r2SCAN run on LiGaGe2N4(102) in #121 finished: ionization energy = 5.83 eV